Computed values

formula	symmetry	functional	result
Cs4NiOF4	P4/nmm	r2SCAN+U	largest atomic moment 1.67 μB; magnetisation 0.00 T; lead of parallel spins over the best other order -20 meV per magnetic atom
Y2PuRu	P4/mmm, no. 123	GGA-PBE	energy of formation -0.13 eV/atom